DFT results

[DFT (r2SCAN)] a Si vacancy near the interface of SiO2 on 4H-SiC(1-100), 1.1 Å into the 4H-SiC from interface 2, at a site bonded to 3 C + 1 O (remark: one site in one model; the defect moves or rebonds away from this site; includes a wider rearrangement of the stack; its rebonding leaves an atom further out short of a bond; a broken-symmetry spin state; the same calculation in HSE06 missed its lab check): E_t − E_v (0/-2), 4H-SiC = 1.72 eV